antifluorite dirubidium oxide by GGA-PBE => density 3.83 g/cm³, energy above competing phases -85 meV/atom, cohesive energy 2.45 eV/atom [experiment: density 4 g/cm³ (cubic, 298 K), cohesive energy 177.8 kcal/mol (atomization energy per formula unit)]
ordered CsTe0.5S1.5 (space group Cc, monoclinic) by HSE06 with spin-orbit coupling => excess of the least direct gap over the band gap by HSE06 with spin-orbit coupling 0.03 eV, narrowing of HSE06's band gap by spin-orbit coupling 0.04 eV
BiTlF4 (space group Pmn2_1, orthorhombic) by r²SCAN => energy of formation -2.37 eV per atom
Ga2EuO4 (space group C222_1, orthorhombic) by r2SCAN+rVV10 (remark: the magnetic order is undecided) => largest atomic moment 6.66 μB, magnetisation 0.79 T, size of the spin polarisation at Fermi level 91 %, lead of parallel spins over the best other order 1 meV per magnetic atom
FeNaGe2O6 pyroxene by r2SCAN+U => spin polarisation of a current along its best direction 0.0 %, largest altermagnetic splitting 0.00 eV, mean altermagnetic splitting 0.000 eV
C14 Mn2Ti by GGA-PBEsol => density 7.17 g/cm³, states at Fermi level 1.36 per eV per atom
Ar2FeScF6 (space group Fm-3m, cubic) by r2SCAN+U => density 3.66 g/cm³, energy above competing phases 143 meV/atom
MgNaKTe2 (space group Pbcm, orthorhombic) by GGA-PBE => density 3.21 g/cm³, energy above competing phases 6 meV/atom, cohesive energy 2.64 eV/atom
Pr2BeSi2B3 (space group Cmmm) by GGA-PBE (remark: 4f moments left out) => net moment 0.00 μB per atom
Li3Cu5Al2Si2 (space group P-4m2) by a learned potential, on a structure that the potential relaxed and DFT didn't => volume by a learned potential, on a structure that it relaxed and DFT didn't 12.41 Å³ per atom, formation energy by a learned potential, on a structure that it relaxed and DFT didn't -0.200 eV per atom, energy above rivals by a learned potential, on a structure that it relaxed and DFT didn't 25 meV per atom
La2AsO2 (space group C2/m) by HSE => theoretical band gap 0.38 eV
1T-palladium ditelluride by GGA-PBE => density 7.91 g/cm³, energy above competing phases -63 meV/atom, cohesive energy 3.18 eV/atom, states at Fermi level 0.50 per eV per atom [experiment: density 8.29 g/cm³ (CdI2 type, polycrystal)]